{"compound": "β-NbPt3", "system": "-3.6% biaxial strain in (010), no Poisson relaxation", "method": "PBEsol", "density of states within about 0.4 eV of the Fermi level [states/eV per atom]": 0.482, "energy relative to the unstrained cell [meV/atom]": 93.40, "mean in-plane stress, positive in tension [GPa]": -29.44}
{"compound": "Fe3Ni5", "space_group": "R-3m", "system": "at 2.5 GPa", "method": "r2SCAN", "lattice constant a [Å]": 2.487, "lattice constant c [Å]": 48.78, "density [g/cm³]": 8.787, "mean distance to the nearest neighbour [Å]": 2.482, "shortest distance from Fe to its first shell of neighbours [Å]": 2.480, "longest distance from Fe to its first shell of neighbours [Å]": 2.503}
{"compound": "MgPt2Ni", "space_group": "P4/mmm", "system": "spins alternating (100) planes", "method": "LDA", "remark": "doubtful: it includes the strain energy of another functional's geometry", "energy relative to the ferromagnetic start [meV per Ni atom]": 0.05}
{"compound": "infinite-layer SrCuO2", "space_group": "P4/mmm", "system": "+0.75% uniaxial strain along [001]", "method": "HSE06", "volume [Å³ per atom]": 13.3}
{"compound": "C6N6S3", "space_group": "P21", "system": "at 2 GPa", "method": "HSE06+D3", "calculated band gap [eV]": 1.94}
{"compound": "Ba2MnP2O8", "space_group": "C2/m", "system": "-1.6% biaxial strain in the (001) plane", "method": "HSE06", "calculated band gap [eV]": 3.45}
{"compound": "PbSb2O6", "space_group": "P-31m", "method": "HSE06@PBE", "calculated smallest direct gap [eV]": 3.641}
{"compound": "Sc2NO", "space_group": "R-3m, rhombohedral", "method": "HSE06", "density of states within about 0.2 eV of the Fermi level [states/eV per atom]": 0.216, "mean Fermi velocity [10⁵ m/s]": 8.124}
{"compound": "Y2Ru3Cu", "space_group": "R-3m, rhombohedral", "system": "+3.6% biaxial strain in (0001), no Poisson relaxation", "method": "WC", "density of states within about 0.2 eV of the Fermi level [states/eV per atom]": 1.227}
{"compound": "CuAlF6", "space_group": "P3, trigonal", "method": "PBEsol", "net magnetic moment [μB per atom]": 0.08}
{"compound": "Li2V2SeTe3", "space_group": "P3m1", "system": "at 4 GPa", "method": "PBEsol", "shear modulus (Hill average) [GPa]": 46.47, "Young's modulus (Hill average) [GPa]": 115.8, "elastic constant C11 [GPa]": 145.3, "elastic constant C12 [GPa]": 44.43, "elastic constant C13 [GPa]": 48.70}
{"compound": "C2H6Te6", "space_group": "P21/c", "method": "r2SCAN+D3(BJ)-ATM", "volume [Å³ per atom]": 21.7}
{"compound": "GeTa2Se4", "space_group": "C2/m, monoclinic", "method": "PET-OMat-S (machine-learned potential)", "bulk modulus [GPa]": 66}
{"compound": "magnesium indium selenide", "space_group": "P-42m, tetragonal", "method": "B3LYP", "volume [Å³ per atom]": 30.4}
{"compound": "KYbBr3", "space_group": "Pm-3m, cubic", "system": "-0.75% isotropic strain within the (111) plane", "method": "r2SCAN+SOC", "remark": "4f levels left out", "hole mass (harmonic mean over directions) [m_e]": 1.383}
{"compound": "PtVMoSe6", "space_group": "Cm", "method": "r2SCAN+rVV10", "formation energy [eV per atom]": -0.59}